Computed values

Calculations on a (111) slab of half-Heusler LaAuPb with r2SCAN yield a surface energy of 1.06 J/m².
Calculations on the (110) surface of NiGe2 (Fm-3m) (no spin) with r2SCAN+rVV10 yield a surface energy of 1.10 J/m².
Calculations on a (311) slab of LiScSb (F4̄3m, No. 216) with r2SCAN yield a surface energy of 0.18 J/m².
Calculations on a (110) slab of beta-PbO₂ with r2SCAN+rVV10 yield a surface energy of 1.01 J/m².